DFT results

DFT-r2SCAN run on cubic AsGa, Pt_{Ga}, charge +1 (remark: rough, as its electronic state depends on the k-points; rough, as its distortion may be an artifact of one k-point; sensitive to a small gap between the defect's levels) finished: k_stretch(Pt–As) for the 2 nearest As atoms = 7.5 eV/Å², radial force constant per pair for the 3rd to 4th shortest Pt–As distances = 6.7 eV/Å²
r2SCAN on r2SCAN+rVV10 geometries run on clean Rh(111), C atom (bonded to 3 H and C; one of 2 alike) of intact adsorbed Ru(EtCp)2, coverage 1.01 per nm² (remark: partly dissociated, with a bond stretched by over 18%) finished: ground-state Bader charge of C = -0.04 e, spread of initial-state C 1s binding-energy shifts over like sites (maximum minus minimum) = 0.21 eV
rev-vdW-DF2//r2SCAN+rVV10 run on bare (111) facet of bixbyite-structured Y2O3, reaction YCl3(N2H4)* + N2H4(g) → YCl3(N2H4)2* at a top Y atom (originally bonded to 5 O), 1.94 nm² cell (remark: not checked against measurements; a state may be metastable) finished: reaction energy for uptake of the ligand = -0.83 eV
DFT-PBEsol run on diffusion of the pair of substitutional Mn and a vacancy on Al sites along the Σ5 (310)[001] symmetric tilt grain boundary in L12 Al3Sc (remark: not checked against measurements) finished: [001] migration barrier = 2.15 eV, [1-30] migration barrier = 3.53 eV, lowest-direction migration energy relative to bulk = 0.96 eV, migration barrier in the easiest direction minus the bulk's, plus the segregation energy = -1.47 eV
r2SCAN+rVV10 run on CF2 adsorbed on GaN(0001), F-terminated at θ = 3/4 with respect to top Ga, coverage 0.95 per nm², intact (remark: the slab has an unscreened polarization field; a bond of the surface opens) finished: Bader net charge on the adsorbed molecule or its fragments = -0.30 e, shift in the local vacuum level above the surface upon adsorption = -0.44 eV
harmonic transition-state theory on RPBE//rev-vdW-DF2 run on the reaction SiH3CH3* → CH3* + SiH3* on Co/Si-terminated CoSi(100) precovered with 0.6 iPr-dad per nm², 1.56 nm² cell, iPr-dad: 1,4-diisopropyl-1,4-diazabutadiene (remark: the barrier may be too high, as the path starts above the reactants' lowest state) finished: log10 of the reverse reaction rate per site in s⁻¹ at unit coverages and 300 °C = 2.7, log10(reaction probability per collision from the gas) at 300 °C, site blocking by the layer ignored = -10.9
rev-vdW-DF2 run on reaction Ta((CH3)3CN)(N(CH3)2)3* → Ta(N(CH3)2)3* + (CH3)3CN* on N-terminated ε-TaN(10-11) (remark: this method missed its lab check; a much lower path may exist) finished: E_a from the adsorbed reactant = 1.14 eV, TS energy vs. gas-phase reactant = -2.89 eV
RPBE on r2SCAN geometries run on RhSi (Pnma), Os on Si's site, rich limits set by the pure elements or spontaneous vacancies, ignoring other compounds (remark: not checked against measurements) finished: solution energy of Os under Rh-rich conditions, relative to bulk Os = 2.60 eV, solution energy of Os under Si-rich conditions, relative to bulk Os = 4.19 eV
r2SCAN with HSE06 band edges run on CuAu-ordered Ga0.5Al0.5As (P-4m2), Pt_{i}, an ordered alloy, with the pure elements as reservoirs (remark: a lower state may be missing; not checked against measurements) finished: formation energy with the Fermi level at midgap = 1.54 eV, q minimizing the formation energy E_f(q) at E_F = E_g/2 above the VBM = 0.00 e
DFT (LDA) run on layered hexagonal (held flat) AlN with Mg on 16.7% of the cation sites and Zr on 16.7% of the cation sites, clamped to the wurtzite phase's (0001) plane at +2% biaxial strain, one quasi-random Al32Mg8Zr8N48 cell (remark: not checked against measurements) finished: a-axis lattice constant = 3.291 angstrom, c-axis lattice constant = 4.384 angstrom
r2SCAN ΔSCF run on monoclinic HfO2 (P21/c), In on Hf's site next to Si on Hf's site, charge -1, atom: In with 7 O at 2.08 to 2.39 Å, part of the defect (remark: such values missed their lab check, which had only other elements) finished: In 3d BE shift referenced to the indium-on-hafnium defect with charge -1 = 0.39 eV, initial-state contribution to the In 3d core-level shift relative to substitutional In on the Hf site in charge state -1 = 0.38 eV, core-hole screening contribution to the In 3d binding-energy shift with respect to substitutional In_Hf with charge -1 = 0.01 eV
DFT-HSE06 run on zinc-blende GaP (F-43m), Te on P's site next to a vacancy of Ga, charge -1, spin 1/2, about Cs symmetry, nucleus: P with 3 Ga at 2.31 to 2.33 Å, 3.73 Å from the atom with the most spin, mean of 2 alike (remark: the isotropic part lacks core polarization) finished: ³¹P Fermi contact hyperfine constant = 60.6 MHz, axial hyperfine parameter b of phosphorus-31 (with A∥ = a + 2b) = 10.6 MHz
DFT-r2SCAN run on Ir (Fm-3m), (111) cleavage through a layer of substitutional Mg on Ir sites, 3.91 Mg per nm² or 1 per 4 primitive cells of the plane, neutral cell, cut between atomic planes 2.22 Å apart, with Mg on the relaxed surface after cleaving finished: WF (of the face with Mg) = 4.9 eV
r2SCAN-D4/SMD//B3LYP-D4 run on Sn–O bond cleavage in Sn(OH)3-OSn(OH)3 (a cluster model of SnO2) by F⁻ in aqueous solution, 6 further explicit waters, etchant at 1 mol/L, a path on which the metal first binds the new group (remark: this method missed its lab check; the change with temperature is unreliable; rough, as its top isn't a saddle; the metal has fewer neighbors than in many solids, so may react far more easily than its film; the metal may hold too few waters; ωB97M-V's barriers on metals are below measured ones; forms with a further bridge, which can be much lower, were left out) finished: lg(k/s⁻¹) per bond from Eyring theory at 80 °C and c(etchant) = 1 mol/L = 5.7
PBEsol on HSE06 geometries run on antiferrodistortive O3SrTi, Re_{Ti}, charge +1, spin 1, about C1 symmetry, nucleus: Ti with 6 O at 1.90 to 2.00 Å, 3.91 Å from the atom with the most spin (remark: some of the distortion may be the host's own) finished: N↑ − N↓ in the atom's Voronoi cell = 0.077 electrons
optB88-vdW on rev-vdW-DF2 geometries run on clean Pt(111), ordered monolayer of the phosphonic acid C18H39O3P (R-PO(OH)2 → RPO3H* + ½ H2, R = octadecyl) (remark: this kind of calculation missed its lab check; at one density or more, includes a rearrangement of the surface) finished: surface coverage that minimizes the energy per molecule (out of 3.75, 4.28 and 5) = 3.75 molecules/nm²
harmonic transition-state theory on RPBE//rev-vdW-DF2 run on reaction Si3H8* + Cl* → SiH3SiH2SiH2* + HCl* on Ni-terminated δ-Ni2Si(100) (axes b < a < c) precovered with 5.7 Cl per nm², 1.05 nm² cell (remark: an adsorbed state may be short-lived; it may split as it lands; the barrier may be too high, as the path starts above the reactants' lowest state; the layer rearranges into a higher form than its reference, and a lower one may exist; close to its periodic image, so may depend on the cell's size) finished: log10 of the forward rate constant in s⁻¹ at 200 °C, per site at unit coverages = -12.3, log10 of the forward rate constant in s⁻¹ at 300 °C, per site at unit coverages = -8.1, log10 of the forward rate constant in s⁻¹ at 400 °C, per site at unit coverages = -5.1
ωB97X-D3(BJ) run on transition state of the gas-phase silylation Pt(acac)2 + SiHCl3 → Pt(SiCl3)(acac) + Hacac, singlet path, step 2 of 2; Hacac: acetylacetone (enol), acac: acetylacetonate finished: Pt–O distance (bond broken in the reaction) = 1.97 angstrom, bond order (Mayer) of the Pt–O bond broken on going from reactants to products = 0.71, H–Si distance (bond broken in the reaction) = 2.05 angstrom, bond order (Mayer) of the H–Si bond broken on going from reactants to products = 0.22, distance between the Pt and Si atoms that become bonded in the reaction = 2.25 angstrom, Pt-Si MBO (bond formed on reaction) = 0.99
r2SCAN ΔSCF on HSE06 geometries run on SiO2/4H-SiC(11-20) stack, Si atom (bonded to 4 C at 1.87 to 1.93 Å; 3.0 Å from the defect's centre; 3.8 Å into the 4H-SiC from the interface) at a Si vacancy (charge +1; spin moment 1 μB; 2.2 Å into the 4H-SiC from the interface) in a stack (remark: atoms' shifts narrowly missed their lab check; one small model of the interface; the mean of any spin-split line; includes a wider rearrangement of the stack; atoms move off their sites; the frozen core made Si's shifts 12% too large in test molecules) finished: Si 2p core-level shift relative to the mean binding energy inside defect-free 4H-SiC = 0.47 eV
HSE06 on r2SCAN geometries run on amorphous multicomponent oxide with In, Ga and Zn cations in a mole ratio of 1:3:2, Ga atom (bonded to 4 O; 3.93 Å from the defect) at an O vacancy with one H 3.6 Å away (charge -1; as H on metal; the missing O was bonded to 1 Ga and 3 Zn; the metals nearest to the vacant site are Zn at 1.2 Å, Ga at 1.6 Å, Zn at 2.4 Å, Ga at 3.0 Å and Ga at 3.5 Å) (remark: such values missed their lab check; a learned potential made the glass; metals trap two of the electrons, and in HSE06 such forms are almost never as stable as charge +1) finished: ⁷¹Ga quadrupole coupling constant (C_Q) = 14.7 MHz
PBEsol on rescaled r2SCAN geometries run on Co (Fm-3m), substitutional Ti-Ti pair on Co sites, 108-site supercell, 4.29 Å apart, on lattice sites 4.30 Å apart, sharing 2 host neighbours, parallel moments (remark: the same calculation in r2SCAN missed its lab check on indium's pairs in Cu and Ag) finished: binding energy (positive for attraction) = -0.030 eV
r2SCAN+rVV10 run on p(2×2) asymmetric-dimer phase of bare Si(100), gain peak (mostly the rock of CH3 bonded to N; the higher in wavenumber of 2 such) in the infrared difference spectrum (after less before, reacting groups only, field normal to the surface, 20 cm-1 line width) of the step HfCp(NMe2)3 → Hf(C5H5)(NMe2)2* + NMe2*, 1.2 nm² cell (remark: not checked against measurements; the product may have lower forms) finished: increase in I_IR per cell, reported as one line of the same peak amplitude = 8.1 km/mol
optB88-vdW//rev-vdW-DF2 run on overall deposition reaction WCl5(g) + 5 Zn(C2H5)2(g) → W(s) + 5 Zn(C2H5)Cl(g) + 5 C2H4(g) + 5/2 H2(g) (remark: this method missed its lab check, putting depositions too far uphill) finished: reaction energy without zero-point or thermal corrections = 0.08 eV, ΔG at 200 °C with each gas at 1 bar = -4.82 eV, ΔG at 300 °C with each gas at 1 bar = -5.69 eV, ΔG at 400 °C with each gas at 1 bar = -6.56 eV
r2SCAN molecular dynamics run on Se2W, W recoil, 2H polytype, bonded to 6 Se, 150-atom cell at 0 K, at r2SCAN+rVV10's lattice, kicked about 3° off [0001], 48° from pointing at a bonded neighbour, on a line that passes 0.2 Å from the Se atom 4.9 Å ahead (remark: not checked against measurements; from the kinematics of one head-on collision with a free atom) finished: minimum incident H ion energy to transfer the threshold displacement energy (any surviving defect) = 756 eV, minimum incident He ion energy to transfer the threshold displacement energy (any surviving defect) = 197 eV, minimum incident B ion energy to transfer the threshold displacement energy (any surviving defect) = 78.2 eV, minimum incident F ion energy to transfer the threshold displacement energy (any surviving defect) = 48.3 eV, minimum incident Ar ion energy to transfer the threshold displacement energy (any surviving defect) = 28.0 eV, minimum incident As ion energy to transfer the threshold displacement energy (any surviving defect) = 19.9 eV